Simulation summary

r2SCAN+D3(BJ)-ATM predicts that Ti10B5CSi4 in Pm has a near-Fermi-level density of states (DOS, window half-width ≈ 0.4 eV) of 0.437 states/eV per atom.
r2SCAN+SOC gives CsB2TaO6 in Pmn2_1 a computed largest spacing between adjacent energy levels near the Fermi level of 3.906 eV and a computed energy separation between the highest filled and lowest empty states of 3.906 eV.
HSE gives a Cu-on-Ga substitution in Ga2S2Te in I4_1md (1 in 16) a substitution energy E_sub of 2.71 eV.
PBEsol+SOC gives the (10-10) surface of UAu2 in P6/mmm (4.1 Å film) (remark: not the ground state) a surface formation energy of 1.73 J/m2.
MS-PBEl predicts that the NaO2Br(010) surface in P2_1/c (17.0 Å film) (remark: doubtful: it includes the strain energy of another functional's geometry) has a surface formation energy of 0.11 J/m2.
v2-sregTM gives a (100) film of Ta3V2C5 (about 9 Å thick ({211} on the underlying cubic axes), with Hf for the outermost Ta) a work function Φ of 3.73 eV.
r²SCAN predicts that Sc4TiAs5 in I4/m has a length of lattice vector a of 8.544 Å and a lattice parameter c of 5.412 Å.
r2SCAN+SOC gives a neutral vacancy on the Pd sublattice (13-fold site) in Zr3Pd2Zn in P4mm (24-atom cell) a near-Fermi-level density of states (DOS, window half-width ≈ 0.4 eV) of 0.764 states/eV per atom.